Computed values

## NH₂NH adsorbed on the Mo(110) surface precovered with 6.2 × 10^14 Br atoms/cm², periodic surface cell of 1.12 square nanometres
rev-vdW-DF2 results
shortest bond from adsorbate N to surface Mo: 2.13 Å
N-H bond length within the adsorbate: 1.03 Å
N-N bond length within the adsorbate: 1.45 Å